First-principles data

[DFT (r2SCAN)] InGaZnO4 in the amorphous phase, In atom (bonded to 6 O; 2.93 Å from the defect) at an O vacancy holding one H (charge -1; as H on metal; the missing O was bonded to 1 In and 2 Ga; nearest metals Ga at 1.5 Å, Zn at 1.6 Å, Zn at 2.3 Å, Ga at 2.5 Å and Ga at 3.0 Å) (remark: not checked against measurements; a learned potential made the glass; metals trap two of the electrons, and in HSE06 such forms are almost never as stable as charge +1; without the cell's charged background, about 0.2 eV higher per unit of positive charge; with the core hole its sign may differ): initial-state chemical shift of the In 1s binding energy from its mean in the defect-free film = 0.26 eV, initial-state In 1s core-level binding energy shift relative to the same atom in the defect-free structure = 0.22 eV